Computed values

A Mo atom (bonded to 8 C, and to 4 Ru of the surface) of intact adsorbed Mo(C6H6)2 on clean Ru(0001) (surface coverage 0.99 nm⁻²) was studied in r²SCAN+rVV10 (remark: partly dissociated, with a bond stretched by over 18%; at best metastable, as a reacted form is lower), where its shortest Mo–C bond length equals 2.23 Å, its largest bonded Mo–C distance equals 2.44 Å, its minimum adsorbate–substrate bond length d(Mo–Ru) equals 2.41 Å, its length of the longest bond from molybdenum to surface ruthenium equals 3.12 Å and its Δz above the uppermost heavy atom of the adsorbate-free surface equals 2.1 Å.

Within RPBE, the (Ga_Au + V_Au) complex in face-centered cubic Au (at the lowest point of the migration energy curve) (remark: a rival form or path lies close; the same calculation in PBEsol missed its lab check) is found to have an algebraically smallest eigenvalue of P_ij, the elastic dipole tensor (positive if the crystal expands) of -6.6 eV, a median of the three elastic dipole tensor eigenvalues (positive when the crystal tends to expand) of -6.3 eV and a largest principal value of the elastic dipole tensor (positive for lattice expansion) of -6.3 eV.

Within r2SCAN, an O atom (bonded to 2 In and 2 Zn; 3.68 Å from the defect) at an O vacancy holding one H (charge -1; as H on metal; the missing O was bonded to 2 In and 2 Zn; nearest metals Zn at 1.7 Å, In at 1.8 Å, Zn at 2.0 Å, In at 2.4 Å and In at 3.5 Å) in amorphous indium gallium zinc oxide with an atomic ratio of In:Ga:Zn = 2:1:3 (remark: such values missed their lab check; a learned potential made the glass; it may ionize in a larger cell; metals trap two of the electrons, and in HSE06 such forms are almost never as stable as charge +1) is found to have a C_Q(¹⁷O) of -2.05 MHz and an EFG tensor asymmetry of 0.70.

the aqueous cleavage of the Si-O bond of Si(OH)3-OB(OH)2 (a cluster model of borosilicate glass) by HO2⁻ (keeping its O-O bond) (associative pathway, 3 additional explicit waters, etchant concentration 1 mol/L) was studied in LC-ωPBE-D3(BJ)/SMD//B3LYP-D4 (remark: this method missed its lab check), where its effective activation Gibbs energy at 25 °C (maximum rise above the lowest preceding minimum, reactants included) equals 57.4 kJ/mol and its log10 of the Eyring rate constant per bond (s⁻¹) at 25 °C and 1 M etchant equals 2.7.

Within r²SCAN on r²SCAN+rVV10 geometries, a Cl atom (bonded to Mo) of intact adsorbed MoOCl4 on bare CoSi2(111), ending in a Si-Co-Si trilayer (coverage 0.91 per nm²) (remark: partly dissociated, with a bond stretched by over 18%; at best metastable, as a reacted form is lower) is found to have a ground-state partial charge on Cl from Bader analysis of -0.50 e.

The band of the antisymmetric Si-C stretch of CH3 bonded to Si (mixed with the rock of CH3 bonded to Si; skeletal bend at Si bonded to two C, N and O; one mode per cell) at the reacting site after the step SiMe2(NMe2)2 → SiMe2(NMe2)* + NMe2* on bare monoclinic HfO2(-111) (1.3 nm² cell) was studied in r²SCAN+rVV10 (remark: such values missed their lab check in r2SCAN+rVV10; the product may have lower forms), where its harmonic wavenumber equals 802 cm^-1 and its harmonic freq. (deuterated, H → D) equals 725 cm^-1.

A Ga atom (bonded to 5 O; 3.98 Å from the defect) at an O vacancy holding one H (charge +1; as H on metal; the missing O was bonded to 3 In and 1 Ga; nearest metals In at 2.1 Å, In at 2.1 Å, Ga at 2.4 Å, In at 2.6 Å and In at 3.6 Å) in amorphous ternary oxide containing indium and gallium in a mole ratio of 3 to 1 was studied in r2SCAN (remark: not checked against measurements; a learned potential made the glass; without the cell's charged background, about 0.2 eV higher per unit of positive charge; with the core hole its sign may differ), where its Ga 1s XPS binding energy shift (initial-state approximation) referenced to the mean of all Ga sites in the defect-free film equals -0.01 eV and its ΔE_B(Ga 1s, initial state) with respect to the same site in the defect-free cell equals -0.04 eV.

V migration by the vacancy mechanism in TaN (space group P-62m) (on Ta's site, paired with a vacancy of Ta, rich limits set by the pure elements or spontaneous vacancies, ignoring other compounds) was studied in r2SCAN (remark: this method missed its lab check; may not be converged with the cell's size; diffusion in real samples may be far faster), where its E_a for diffusion, equilibrium c_v, Ta-rich equals 6.72 eV and its E_a for diffusion, equilibrium c_v, N-rich equals 4.02 eV.

a single Zn adatom on Mo(100) was studied in transition-state theory on RPBE with PBEsol's prefactor (remark: the same calculation in r2SCAN+rVV10 missed its lab check on barriers; the prefactor is assumed, and may be tenfold off), where its rate per path of the adatom exchange mechanism with a surface-layer atom at 25 °C equals 2.9e-09 s⁻¹, its rate per path of the adatom exchange mechanism with a surface-layer atom at 100 °C equals 5.4e-05 s⁻¹, its rate per path of the adatom exchange mechanism with a surface-layer atom at 250 °C equals 3.9 s⁻¹ and its rate per path of the adatom exchange mechanism with a surface-layer atom at 400 °C equals 1900 s⁻¹.

Within rev-vdW-DF2 on r²SCAN+rVV10 geometries, one triplet O2 molecule in Al₃O₃N (amorphous) (closest guest–host pair O···Al at 2.03 Å, in one cell's bottleneck centred 1.4 Å from the nearest atom of the glass without the guest) (remark: not checked against measurements; a learned potential made the glass; bonds of the glass change; the search can miss sites where the gas takes an electron or reacts; for the intact gas, which may also react with the glass; the gas reacts beyond the saddle; the gas is partly an ion, which semilocal DFT favours; some of the gas's spin passes to the glass; another electronic state may be lower) is found to have a diffusion energy barrier ΔE_diff (top of the easiest pathway through the glass, with the lowest-energy site as zero) of 2.92 eV.

A surface Ge atom (bonded to 3 Si, and to Al of the adsorbate; 0.3 Å below the adsorbate-free surface's top heavy atom) beside reacted AlMe2(OiPr) (split into C4H10AlO (on Ge and Si) and CH3 (on Si)) on bare Si₀.₅Ge₀.₅(100) slab with surface dimers buckled in a p(2 × 2) pattern (surface coverage 0.82 nm⁻²) was studied in r²SCAN+rVV10 (remark: one random arrangement of the alloy; other products may be lower), where its shortest Ge–Si bond length equals 2.42 Å, its largest bonded Ge–Si distance equals 2.55 Å and its Ge–Al bond length to the adsorbate equals 2.41 Å.

Within LAK on r²SCAN geometries, an O atom (bonded to 1 Ga and 2 Zn; 3.39 Å from the defect) at an O vacancy (charge +2; the missing O was bonded to 1 In and 2 Ga; nearest metals Ga at 2.0 Å, In at 2.4 Å, Ga at 3.0 Å, Ga at 3.1 Å and Ga at 3.2 Å) in amorphous In-Ga-Zn oxide (In:Ga:Zn = 1:2:1) (remark: such values missed their lab check; a learned potential made the glass; the sign means little, as η is near 1) is found to have a C_Q(¹⁷O) of -4.61 MHz.

Pb_Al in sapphire (Al₂O₃) (minimum-energy configuration at every charge state) was studied in DD-r²SCAN (remark: not checked against measurements), where its lowest eigenvalue of the elastic dipole tensor in charge state +1, with the Fermi level at the VBM (positive for lattice expansion) equals 19.8 eV, its middle of the three eigenvalues of the elastic dipole P, charge state q = +1, Fermi level pinned at the VBM, P > 0 for expansion equals 19.8 eV and its largest eigenvalue of the defect force-dipole tensor at charge +1, with the Fermi level at the valence band edge (positive when the defect expands the lattice) equals 23.0 eV.

Within r²SCAN+rVV10, a shorted capacitor of wurtzite Zn0.67Mg0.33O (0001) between Al-ended CoAl(001) electrodes (8 cation planes thick, ordered alloy with zigzag chains of the rarer cation, CsCl-type CoAl strained to fit the film, single domain) (remark: this method missed its lab check; an interface reacted; sensitive to the k-mesh; carriers spilled into the film in r2SCAN+rVV10, so barriers and fields reflect a pinned band edge, not the interface; includes any change in the interface's bonding) is found to have a change in the interfacial barrier E_C − E_F on ferroelectric switching (P away from minus toward the electrode) of 0.17 eV and an effective screening length λ of 0.009 Å.

Within DD-RSH-CAM, Na on Mg's site in MgZnSe2 (space group P-4m2) (an ordered alloy) (remark: a charge may not be stable; this method missed its lab check) is found to have a transition level ε(2+/+) measured from the VBM of 0.17 eV and a transition level ε(2+/+) measured down from the CBM of 3.58 eV.

V_Hf in ordered Hf₀.₅Zr₀.₅O₂ (space group Pc) (total spin moment of 0 μB in the 0 charge state and 1 μB in the -1 charge state) was studied in HSE06 (remark: the same atoms are lower as another defect; a lower electronic state was found; one vibration describes it poorly; such values missed their lab check), where its S (q = 0, from the q = -1 geometry) equals 28, its energy of the effective phonon mode at charge 0, 1D configuration coordinate for the 0/-1 transition equals 86 meV, its S (q = -1, from the q = 0 geometry) equals 120 and its energy of the effective phonon mode at charge -1, 1D configuration coordinate for the 0/-1 transition equals 33 meV.